Computed values

Within mBEEF, the (100) face of RuWO₅ (Pmma) (7.7 Å thick) is found to have a work function of 4.84 eV. Within r2SCAN+SOC, a sheet of IrPt2S6 (C2/m) (1 layer) is found to have a work function of 6.17 eV. Within vdW-DF2, the (112̄0) face of Ta₂MoCrN₄ (P6̄m2) (7.1 Å thick) is found to have a work function of 4.14 eV. The (112̄0) face of NiPtBi₂ (P3̄m1) (8.5 Å thick) was studied in DFT (PBEsol), where its work function equals 4.38 eV. The (001) face of MnCo₂ (Cmcm) (9.7 Å thick) was studied in vdW-DF2 (remark: doubtful), where its work function equals 5.42 eV. Within HSE06 hybrid DFT, a (112̄0) slab of BaLaPd₂Ga₂ (~9 Å thick, outermost Ga replaced by Pb) (remark: doubtful: this k-mesh is coarse for a metal) is found to have a work function of 3.51 eV. Within HSE12, a (101̄0) slab of BaRh₂In (approximately 12 Å thick, indexed in the unit cell of the ordered structure) is found to have a work function of 2.89 eV. Within r2SCAN meta-GGA, the (110) face of Y₃CuZn₂ (P4/mmm) (9.8 Å thick) is found to have a work function of 3.44 eV.